Computed values

| Compound | System | Functional | Remark | Result |
|---|---|---|---|---|
| amorphous In-Ga-O with In:Ga = 1:2 | O atom (bonded to 3 In and 1 Ga; 3.45 Å from the defect) at interstitial H (charge -1; as a hydroxyl; nearest metals Ga at 2.4 Å, In at 2.8 Å, Ga at 2.9 Å, Ga at 3.1 Å and Ga at 3.4 Å) | LAK on r2SCAN geometries | such values missed their lab check; a learned potential made the glass; metals trap two of the electrons, and in HSE06 such forms are almost never as stable as charge +1; the sign means little, as η is near 1 | oxygen-17 quadrupolar coupling C_Q 1.93 MHz |
| amorphous Ga-Zn-O with Ga:Zn = 1:1 | O atom (bonded to 1 Ga and 2 Zn; 3.98 Å from the defect) at an O vacancy (charge 0; the missing O was bonded to 2 Ga and 1 Zn; nearest metals Ga at 1.5 Å, Ga at 1.7 Å, Ga at 3.5 Å, Ga at 3.6 Å and Zn at 3.6 Å) | DFT-r2SCAN | such values missed their lab check; a learned potential made the glass; includes a lasting rearrangement of the glass | oxygen-17 quadrupolar coupling C_Q 5.28 MHz; quadrupolar asymmetry parameter ηQ 0.57 |
| amorphous InGaZnO4 quenched at 3 K/ps | O atom (bonded to 1 In, 1 Ga and 1 Zn; 3.54 Å from the defect) at interstitial H (charge -1; as H on metal; nearest metals Ga at 1.8 Å, In at 1.9 Å, Ga at 2.6 Å, In at 2.8 Å and Zn at 3.5 Å) | HSE06 on r2SCAN geometries | such values missed their lab check; a learned potential made the glass; usually not the lowest form at this charge; includes a lasting rearrangement of the glass | oxygen-17 quadrupolar coupling C_Q 5.46 MHz |
| amorphous In-Ga-Zn oxide (In:Ga:Zn = 1:4:1) | O atom (neighbours Ga at 1.91 Å (which has 5 O), Ga at 2.02 Å (4 O), In at 2.32 Å (6 O), In at 2.35 Å (6 O); 1.75 Å from the defect) at an O vacancy (charge +2; the missing O was bonded to 3 Ga; nearest metals Ga at 1.6 Å, Ga at 2.3 Å, Ga at 3.0 Å, Ga at 3.2 Å and Ga at 3.3 Å) | DFT-r2SCAN | such values missed their lab check; a learned potential made the glass; includes a lasting rearrangement of the glass | oxygen-17 quadrupolar coupling C_Q -2.70 MHz; quadrupolar asymmetry parameter ηQ 0.78 |
| amorphous Ga-Zn-O with Ga:Zn = 5:1 | O atom (bonded to 3 Ga; 2.85 Å from the defect) at an O vacancy (charge +2; the missing O was bonded to 3 Ga; nearest metals Ga at 2.2 Å, Ga at 2.3 Å, Ga at 2.4 Å, Ga at 2.9 Å and Ga at 3.3 Å) | LAK on r2SCAN geometries | such values missed their lab check; a learned potential made the glass | oxygen-17 quadrupolar coupling C_Q 6.18 MHz |